Calculated properties

otherwise H-covered Ge(001)-2×1, reaction GeH3* + H* → GeH2* + H2(g) (elimination from an adsorbed fragment; the group's H leaves with the other site's H) at the two atoms of one dimer (Ge-GeH3 and Ge-H), 2.56 nm² cell / r²SCAN+rVV10 / transition-state interatomic distance of the H–H bond made in the reaction 0.77 Å / TS bond length of the shorter of the two Ge–H bonds that are cleaved 2.35 Å / TS bond length of the longer of the two Ge–H bonds that are cleaved 2.66 Å / lower bound on the imaginary frequency of the transition state 83 cm⁻¹
otherwise uncovered silicon (001) surface with 2×1 periodicity, reaction H* + H* → H2(g) (recombinative desorption) at neighbouring atoms of two dimers in one row (Ge-H and Ge-H), slab model with a 2.36 nm² lateral cell / r²SCAN+rVV10 / transition-state interatomic distance of the H–H bond made in the reaction 0.92 Å / TS bond length of the shorter of the two Ge–H bonds that are cleaved 1.95 Å / TS bond length of the longer of the two Ge–H bonds that are cleaved 1.95 Å / lower bound on the imaginary frequency of the transition state 188 cm⁻¹
H-covered Si(110) surface, apart from the reacting sites, reaction SiH3* → SiH* + H2(g) (elimination from an adsorbed fragment; the group's H leaves with one of its own H atoms) at two bonded surface atoms (Si-SiH3 and Si-H), slab model with a 1.25 nm² lateral cell / r²SCAN+rVV10 (remark: the saddle covers only part of the step) / transition-state interatomic distance of the H–H bond made in the reaction 1.08 Å / TS bond length of the shorter of the two Si–H bonds that are cleaved 1.55 Å / TS bond length of the longer of the two Si–H bonds that are cleaved 1.65 Å / lower bound on the imaginary frequency of the transition state 901 cm⁻¹
amorphous SiO2 with 4.1 OH per nm², reaction O-H* + SiH2I2 → O-SiHI2* + H2, 1.45 nm² cell / r²SCAN+rVV10 (remark: one patch of a glass that a learned potential made; the slab has a lower form) / H-H separation at the saddle point (bond formed in the reaction) 1.12 Å / dTS(Si–O) of the bond formed in the reaction 1.73 Å / O–H separation at the saddle point for the bond that breaks 1.12 Å / Si–H separation at the saddle point for the bond that breaks 1.60 Å / lower bound on the imaginary frequency of the transition state 623 cm⁻¹
H-covered GaN(0001), strained by −1.5% in its plane, reaction H* + H* → H2(g) (recombinative desorption) at two neighbouring top atoms (Ga-H and Ga-H), H on three top atoms in four, 1.02 nm² cell / r²SCAN+rVV10 / transition-state interatomic distance of the H–H bond made in the reaction 0.78 Å / TS bond length of the shorter of the two Ga–H bonds that are cleaved 2.34 Å / TS bond length of the longer of the two Ga–H bonds that are cleaved 2.42 Å / lower bound on the imaginary frequency of the transition state 431 cm⁻¹